Mg$_2$Zn$_3$S$_3$Te$_2$ (space group R3m, No. 160), +1% axial strain in the [1$\bar{1}$00] direction
functional: AM05
strain energy per atom: 0.469 meV/atom
tension-positive uniaxial stress: 0.609 GPa

Zr$_3$C$_2$ (space group P$\bar{3}$m1, No. 164), (11$\bar{2}$0) biaxial strain, ε = +1.5%
functional: vdW-DF2
remark: without LO-TO splitting
highest-frequency Γ mode without LO–TO splitting: 504 cm^-1

Cs6AgAuO2 (space group P-6m2)
functional: SevenNet-0 (machine-learned potential)
E$_f$: -0.66 eV per atom

In3Al2Sb2As3 (space group R3m)
functional: OFR2
atomic volume: 28.4 Å³/atom

PtCoSi (space group F$\bar{4}$3m, No. 216), with the lattice vectors of PtPdSi
functional: DFT (r2SCAN)
net magnetic moment μ: 0.14 μB per atom

Zr2TaC3 (space group Immm)
functional: r2SCAN+D3(BJ)-ATM
electronic density of states near the Fermi level (within about 0.2 eV): 0.225 states/eV per atom
Drude plasma energy ħω_p averaged over directions: 5.564 eV
orientationally averaged ρλ figure of merit: 12.71 10⁻¹⁶ Ω m²

Be$_4$Se$_3$O (space group P$\bar{4}$3m, No. 215), -2% axial strain in the [110] direction
functional: N12
calculated min. direct gap: 1.573 eV

Sc3SbSe2 (space group Immm), at 0.5 GPa
functional: PET-OMat-S (machine-learned potential)
atomic volume: 22.1 Å³/atom

Mg$_2$AsSbO$_6$ (space group R$\bar{3}$, No. 148)
functional: DFT (r2SCAN)
remark: doubtful: two programs disagree under PBEsol
lowest zone-centre optic mode frequency (negative when imaginary): -168.9 cm^-1

Au2ZnCl4 (space group I-4)
functional: PET-OMAD-S (machine-learned potential)
atomic volume: 24.5 Å³/atom

Ti$_2$CuAl (space group Pmmm, No. 47)
functional: DFT (PBEsol)
Poisson's ratio ν$_H$ in the Hill approximation: 0.303
longitudinal sound speed in the polycrystalline material: 6.272 km/s
v$_t$ (polycrystal): 3.333 km/s
elastic Debye temperature θ$_D$: 452.6 K

LiCu$_6$In (space group P$\bar{6}$m2, No. 187)
functional: r2SCAN-L
electronic density of states near the Fermi level (within about 0.2 eV): 0.228 states/eV per atom

B$_2$NP (space group P$\bar{4}$m2, No. 115), at a pressure of 6 GPa
functional: DFT (PBEsol)
atomic volume: 8.3 Å³/atom

B8 MgTe, applied [1$\bar{1}$00]–[11$\bar{2}$0] shear of +1.5%
functional: DFT (PBEsol)
lowest zone-centre optic mode frequency (negative when imaginary): 93.80 cm^-1
mean electronic dielectric constant ε$_∞$: 9.043
static refractive index n(0) averaged over directions: 3.007

Li$_2$HfCl$_6$ (space group P$\bar{3}$1m, No. 162)
functional: DFT-LDA
E$_f$: -2.20 eV per atom

Sn$_4$GeS$_4$Se$_6$ (space group P3m1, No. 156)
functional: rVV10
elastic constant C$_{44}$: 8.77 GPa
Poisson's ratio ν$_H$ in the Hill approximation: 0.297

AlB2-type MnB2 (space group P6/mmm), +3.38% shear strain between [0001] and [11-20]
functional: r2SCAN+rVV10
net magnetic moment μ: 0.00 μB per atom
experiment: unstrained MnB2 (P6/mmm): saturation moment per atom = 0.19 μB (per Mn atom, corrected for Mn3B4 impurity)

Lu$_2$YAlO$_6$ (space group R$\bar{3}$, No. 148)
functional: DFT (r2SCAN)
crystal density: 7.593 g cm⁻³
average nearest-neighbour interatomic distance: 2.016 angstrom
lattice parameter a: 5.610 angstrom
c-axis length: 13.52 angstrom
average distance from the Lu site to its 6 nearest neighbors: 2.266 angstrom

2H-VTe$_2$
functional: hybrid DFT (HSE06)
electronic density of states near the Fermi level (within about 0.2 eV): 0.266 states/eV per atom
spin polarization ratio near the Fermi energy: 51.88 %
maximum local spin moment: 1.509 μB

SrNi2Si2N (space group I4/mmm)
functional: MACE-MPA-0 (machine-learned potential)
incompressibility: 89 GPa

KLiBe$_2$P$_2$ (space group P$\bar{3}$m1, No. 164)
functional: HSE12s
calculated energy band gap: 2.09 eV

SrLi$_2$Te$_2$ (space group I4/mmm, No. 139)
functional: PET-OMAD-S (machine-learned potential)
E$_f$: -1.24 eV per atom

Be$_2$PN$_3$ (space group Cmc2$_1$, No. 36), +1.5% axial strain in the [001] direction
functional: HSE06+BSE
n$_{BSE}$(589 nm): 2.188

Ti3ZnAl3Si2 (space group P-62m)
functional: PBEsol+SOC
calculated energy band gap: 0.00 eV